Computed values

r2SCAN+rVV10 run on SiO2(101) (α-cristobalite, 4.9 single silanols/nm²), band of the Si-O stretch of O bonded to Hf and Si (mixed with the Hf-O stretch of O bonded to Hf and Si; one mode per cell) at the reacting site after the step O-Hf(C5H5)(NMe2)(OH)* + H2O → O-Hf(C5H5)(OH)2* + HNMe2 (earlier: HfCp(NMe2)3 binds at O-H and loses NMe2 as HNMe2, then H2O replaces the grafted group's NMe2 with OH, releasing HNMe2), 1.6 nm² per periodic cell (remark: such values missed their lab check in r2SCAN+rVV10; the product may have lower forms) finished: harmonic vibrational wavenumber ν̃ = 1058 cm⁻¹, harmonic freq. (deuterated, H → D) = 1059 cm⁻¹